Computed values

| Compound | Symmetry | System | Theory | Remark | Result |
|---|---|---|---|---|---|
| rhombohedral ordered YAs0.5Sb0.5 | #166 | - | HISS | - | DOS within ~0.4 eV of E_F 0.075 states/eV per atom |
| Sn3Ge3Si2 | R3m | neutral Si vacancy (site 2 of 2), 32-atom cell | DFT (PBEsol) | doubtful: a label or description may not fit the structure that was computed | DOS within ~0.4 eV of E_F 0.255 states/eV per atom |
| orthorhombic Hf3CoGe2 | #62 | - | HSEsol | - | DOS within ~0.4 eV of E_F 0.427 states/eV per atom |
| trigonal ordered Hf0.75Zr0.25Se1.75Te0.25 | #156 | - | HSEsol | - | DOS within ~0.4 eV of E_F 0.127 states/eV per atom |
| tetragonal TaMnPt2 | #123 | hafnium at the tantalum position (HfTa), substituted fraction x = 1/8 | DFT (r2SCAN) | doubtful: the average over energy may be far from the value at the Fermi level itself, and can even change the other way | DOS within ~0.4 eV of E_F 0.399 states/eV per atom; spin polarization ratio near the Fermi energy -43.94 % |
| tetragonal MnPd14Ag | #123 | neutral vacancy on the palladium sublattice (VPd) (site 1 of 5), 32-site supercell | MS-PBEl | - | DOS within ~0.4 eV of E_F 1.193 states/eV per atom; spin polarization ratio near the Fermi energy -5.76 %; total magnetic moment per cell 14.87 μB; maximum atom-resolved spin moment 4.158 μB |
| rhombohedral Ti2InN | #166 | gallium at the indium position (GaIn), substituted fraction x = 1/7 | DFT (PBEsol) | - | DOS within ~0.4 eV of E_F 0.551 states/eV per atom |
| orthorhombic Ba2CuGa7 | #35 | silicon at the gallium position (SiGa) (site 1 of 5), substituted fraction x = 1/21 | hybrid DFT (HSE06) | doubtful | DOS within ~0.4 eV of E_F 0.284 states/eV per atom |